Simulation summary

Q: What does DFT (PBEsol) give for MnCo in Pm-3m?
A: The V/N is 11.2 A^3/atom.

Task: estimate the DFT-LDA result for MoAg in P4/mmm.
Answer: V/N 15.4 A^3/atom